Simulation summary

Calculations on Pt5Se8Te2 (space group P-3m1) with r²SCAN+D3(BJ) yield a mean density of states in a window of roughly ±0.4 eV centred on EF of 0.279 states/eV per atom.

With MS1, we obtain for a gallium-for-lead substitution (Ga(Pb)) in intermetallic SrYPb6 (space group Fm-3m, no. 225) (site fraction 1/24) a mean density of states in a window of roughly ±0.4 eV centred on EF of 0.416 states/eV per atom.

With rev-vdW-DF2, we obtain for Bi2Sb2S3Se3 (space group Pmc2_1, no. 26) a calculated min. direct gap of 0.998 eV.

With r²SCAN, we obtain for intermetallic Ba2MgBi2 (space group Ibam, no. 72) a volume per atom of 39.8 Å^3/atom.

With BEEF-vdW, we obtain for an intermetallic Au8Al(101) slab (space group I4/mmm, no. 139) (14.4 Å thick film) a work function of 5.12 eV.

Calculations on a neutral strontium-on-magnesium antisite (Sr(Mg)) in intermetallic SrMg2Rh2 (space group P4/mbm, no. 127) (30 atoms per supercell, pure elements as reference) with HSE06 (remark: doubtful: it includes the strain energy of another functional's geometry) yield a defect formation enthalpy ΔHf of 1.37 eV.

Calculations on Nb2B (niobium boride) (space group Pnnm, no. 58) with GGA-PBEsol yield a volume per atom of 14.6 Å^3/atom.

Calculations on a (010) slab of Pb3Sn2Se5 (lead tin selenide) (parent-cubic {100} orientation, with a thickness of about 9 Å) with r²SCAN yield a conduction band minimum below the vacuum level of 3.57 eV.

Calculations on CuAlF6 (copper aluminum fluoride) (space group R-3, no. 148) with BLYP yield a largest atomic spin magnetic moment of 1.022 Bohr magnetons.

Calculations on a Sr2TeBr2(11-20) slab (space group P-3m1, no. 164) (7.1 Å thick film) with TASK yield a conduction band minimum below the vacuum level of 0.57 eV.

Calculations on WInO4 (space group P21/c) with BLYP (remark: doubtful: it includes the strain energy of another functional's geometry) yield a ΔHf of -1.89 eV per atom.

Calculations on WV2O6 (tungsten vanadium oxide) (space group P4_2/mnm, no. 136) with PBEsol+DMFT yield a calculated band gap of 0.36 eV.